Calculations on BiCaRb (space group #129) with r2SCAN+rVV10 yield a ΔE_f of -0.88 eV/atom.
Calculations on AsRuV (space group #62) with DFT (r2SCAN) yield a nearest-neighbour Ru–As distance of 2.39 Å and a nearest-neighbour V–As distance of 2.63 Å.
With DFT (r2SCAN), we obtain for AgCuPdPt (space group #160) a G of 58.1 GPa, a modulus of elasticity of 157 GPa, a Poisson's ratio ν of 0.35, a ρ_calc of 13.3 g cm⁻³, a bulk modulus B of 175 GPa and an A^U of 0.66.
Calculations on NiAuO2 (space group R-3m) with r2SCAN+U yield an average net Bader charge per Ni atom of 1.41 e, an average net Bader charge per Au atom of 0.59 e and an average net Bader charge per O atom of -1.00 e.
With r2SCAN+U, we obtain for FMnO4S (space group #2) a valence band edge splitting ΔE_v between spin channels of 0.67 eV and a fully spin-polarised energy range at the bottom of the conduction band of 2.32 eV.
With DFT (r2SCAN), we obtain for Pt3Sc4Sn (space group #166) (remark: metallic, and in good metals electrons carry most of the heat) a Pugh's ratio B/G of 4.23, a speed of longitudinal sound waves of 4.13 km/s, a sound velocity v_T (shear mode) of 1.75 km/s, an average elastic wave velocity v_m of 1.98 km/s, a Debye temperature of 222 K and a κ_min of 0.60 W m-1 K-1.
Calculations on PdPt4Sb (space group P-1) with DFT (r2SCAN) yield a ρ × λ (worst axis) of 17.0 ×10⁻¹⁶ Ω m².
Calculations on Am6O12Zr (space group #148) with DFT (r2SCAN) yield a principal component of the electric field gradient at the zirconium site of 12.1 ×10²¹ V/m², a η of the EFG at Zr of 0.00, a Zr quadrupolar coupling magnitude of 51.5 MHz and a highest nuclear quadrupole resonance frequency of zirconium of 15.5 MHz.
With DFT (r2SCAN), we obtain for P2Sc3Te (space group #164) an occupation n_3d per Sc atom of 1.8, a mean energy of the filled scandium 3d states measured from the Fermi level of -3.05 eV, an occupation n_3p per P atom of 4.1, a mean energy of the filled phosphorus 3p states measured from the Fermi level of -3.33 eV, an occupation n_5s per Te atom of 1.7 and a mean energy of the filled tellurium 5s states measured from the Fermi level of -12.23 eV.
With r2SCAN+rVV10, we obtain for NiTeY3 (space group #12) an elastic stiffness constant C46 of -1.7 GPa.
With DFT (r2SCAN), we obtain for AuCSc3 (space group #221) a magnetization M of 0.27 μB/atom.
With r2SCAN+rVV10, we obtain for La3SnO (space group C2/m) a bulk modulus K of 48 GPa.
Calculations on Ag7Zn4Al (space group C2/m) with DFT (r2SCAN) yield an elastic stiffness constant C11 of 145 GPa, an elastic stiffness constant C12 of 99.1 GPa, an elastic stiffness constant C13 of 68.8 GPa, an elastic stiffness constant C22 of 143 GPa, an elastic stiffness constant C23 of 80.9 GPa and an elastic stiffness constant C33 of 172 GPa.
With DFT (r2SCAN), we obtain for La2Pd12Si7 (space group #147) a width of the photon-energy range with hyperbolic dispersion of 0.00 eV and an average interband ε₂ between 800 and 2500 nm of 45.
Calculations on Ba2GaGdS5 (space group #2) with r2SCAN+rVV10 yield an occupation n_5p per Ba atom of 6.0, an occupied Ba 5p band center relative to the valence band maximum of -11.82 eV, an occupation n_5d per Gd atom of 1.8, an occupation n_4f per Gd atom of 7.1, an occupied Gd 4f band center relative to the valence band maximum of -3.92 eV and an occupation n_4s per Ga atom of 0.9.
Calculations on Ge4InLa4Ni2 (space group #12) with DFT (r2SCAN) yield a bulk modulus K of 78 GPa.
Calculations on orthorhombic SiP2 (space group Pnma) with r2SCAN+rVV10 yield a band gap pressure coefficient of -90.0 meV/GPa, a calculated hydrostatic deformation potential of the gap (dE_g/dlnV) of 2.35 eV, a calculated derivative of the smallest direct gap with respect to ln V of 1.45 eV and a bulk modulus B of 26.1 GPa. Measurements on SiP2 (phase not stated) find a bulk modulus of 128.4 GPa (298 K).
With DFT (r2SCAN), we obtain for As4HfNi2Pd2TiZr (space group #6) a ρ × λ (worst axis) of 170 ×10⁻¹⁶ Ω m².
Calculations on Pd2Rh (space group #139) with DFT (r2SCAN) (remark: metallic, and in good metals electrons carry most of the heat) yield a Pugh's ratio B/G of 2.24, a speed of longitudinal sound waves of 5.18 km/s, a sound velocity v_T (shear mode) of 2.74 km/s, an average elastic wave velocity v_m of 3.06 km/s, a Debye temperature of 372 K and a κ_min of 0.99 W m-1 K-1.
With r2SCAN+rVV10, we obtain for AuCl2H3Rb6 (space group #12) an electron DOS effective mass of 1.6 mₑ, an effective density of states for electrons at T = 300 K of 5.1e+19 per cm³, an energy offset of the second conduction band from the first of 0.75 eV, an effective mass of a hole (m*_h) of 5.4 mₑ, an effective hole mass for density of states calculations of 6.6 mₑ and a valence-band effective DOS at 300 K of 4.2e+20 per cm³.
Calculations on AgAu2Y (space group #59) with DFT (r2SCAN) yield a mean atomic volume of 20.0 Å³/atom.
With DFT (r2SCAN), we obtain for Sr2SnS5 (space group P21212) an occupation n_5s per Sn atom of 1.2, an occupied Sn 5s band center relative to the valence band maximum of -7.88 eV, an occupation n_5p per Sn atom of 2.0, an occupation n_3p per S atom of 4.9 and an occupied S 3p band center relative to the valence band maximum of -2.05 eV.
With r2SCAN+rVV10, we obtain for Cd2Rb2STe2 (space group #12) an average net Bader charge per Rb atom of 0.80 e, an average net Bader charge per Cd atom of 0.67 e, an average net Bader charge per Te atom of -0.88 e and an average net Bader charge per S atom of -1.19 e.
With DFT (r2SCAN), we obtain for Y2RhIr (space group P4/mmm) a CIELAB lightness of 77, a CIELAB a* of 5, a yellowness (b*) of 24 and a CIELAB chroma of 24.